compound & space group & system & functional & remark & result \\
\hline
CeCu3B2 & P6/mmm & - & WC & - & D(E) averaged from about 0.2 eV below to about 0.2 eV above EF 1.026 states/eV per atom \\
NbRuCoPt & Pmmm & - & WC & - & D(E) averaged from about 0.2 eV below to about 0.2 eV above EF 0.696 states/eV per atom; average Fermi velocity 3.924 10⁵ m/s \\
CrCo2Sn & Fm-3m & at the lattice parameters of CrRh2Sn & PBEsol+SOC & - & D(E) averaged from about 0.2 eV below to about 0.2 eV above EF 0.844 states/eV per atom; largest on-site spin moment 2.490 Bohr magnetons; maximum absolute site-resolved orbital moment m_orb 0.029 Bohr magnetons \\
Hf2W2N3 & Imm2 & under biaxial strain of -3% in the (010) plane & LAK & - & D(E) averaged from about 0.2 eV below to about 0.2 eV above EF 0.424 states/eV per atom \\
Hf2V3Co & R-3m & at 10 GPa & SCAN & - & D(E) averaged from about 0.2 eV below to about 0.2 eV above EF 0.739 states/eV per atom \\
YTi2Ir2 & I4/mmm & - & WC & - & D(E) averaged from about 0.2 eV below to about 0.2 eV above EF 0.964 states/eV per atom \\
In & Im-3m & - & WC & - & D(E) averaged from about 0.2 eV below to about 0.2 eV above EF 0.463 states/eV per atom; average Fermi velocity 14.95 10⁵ m/s \\
Cs2RbRhO6 & Fm-3m & under biaxial strain of -1% in the (001) plane & r2SCAN-L & doubtful: the average over energy may be far from the value at the Fermi level itself, and can even change the other way & D(E) averaged from about 0.2 eV below to about 0.2 eV above EF 1.379 states/eV per atom \\
TiAl5TaFe2 & Cm & - & optPBE-vdW & - & D(E) averaged from about 0.2 eV below to about 0.2 eV above EF 0.706 states/eV per atom; spin polarisation in the vicinity of the Fermi level 10.49 %; largest on-site spin moment 1.254 Bohr magnetons \\
HfPt2NiGe2 & P-4m2 & - & DFT-PBEsol & - & D(E) averaged from about 0.2 eV below to about 0.2 eV above EF 0.557 states/eV per atom \\
Cd4S3 & R-3m & - & DFT-PBEsol & - & D(E) averaged from about 0.2 eV below to about 0.2 eV above EF 0.166 states/eV per atom \\
Ni2PdCuSn4 & P-3m1 & - & DFT-PBEsol & - & D(E) averaged from about 0.2 eV below to about 0.2 eV above EF 0.487 states/eV per atom; GH 46.62 GPa; E_Hill 123.6 GPa; c11 160.4 GPa; c12 97.38 GPa; c13 93.16 GPa \\
WMo2Te6 & C2/m & under biaxial strain of +2.4% in the (001) plane & r2SCAN+rVV10 & doubtful: the average over energy may be far from the value at the Fermi level itself, and can even change the other way & D(E) averaged from about 0.2 eV below to about 0.2 eV above EF 0.568 states/eV per atom \\
V2MoTiN4 & P-6m2 & - & WC & - & D(E) averaged from about 0.2 eV below to about 0.2 eV above EF 0.580 states/eV per atom \\
Hf3Zr3CoSb2 & P-62m & - & DFT-PBEsol & - & D(E) averaged from about 0.2 eV below to about 0.2 eV above EF 0.752 states/eV per atom \\
La2In2Ge2O & I4/mmm & - & DFT-HSE06 & - & D(E) averaged from about 0.2 eV below to about 0.2 eV above EF 0.372 states/eV per atom \\